DFT results

GaN | r2SCANh | computed E<sub>g</sub>: 3.07 eV [expt.: band gap = 3.4 eV (2H)]
Pt | revTPSS | computed E<sub>g</sub>: 0.00 eV [expt.: band gap = 0 eV (a metal, no gap)]
BeZnS2 (P-4m2), +1% uniaxial strain along [100] | GW (G0W0@PBE) | computed E<sub>g</sub>: 4.27 eV
rutile SnO<sub>2</sub>, -1.5% biaxial strain in the (001) plane | HSE03 | computed E<sub>g</sub>: 2.65 eV [expt.: unstrained SnO2 (rutile, P42/mnm): band gap = 3.7 eV (0 K)]
BN (Fmm2), -1% biaxial strain in the (010) plane | GW (G0W0@PBEsol) | computed E<sub>g</sub>: 5.10 eV [expt.: unstrained BN (hexagonal, P63/mmc): band gap = 5.8 eV (298 K)]
antifluorite Li2Se (Fm-3m) | DFT (r2SCAN) | computed E<sub>g</sub>: 3.48 eV
HfZrC<sub>2</sub> (P4/mmm) | revPBE | computed E<sub>g</sub>: 0.00 eV
SnSiC<sub>2</sub> (P-4m2) | DFT-PBE | computed E<sub>g</sub>: 1.16 eV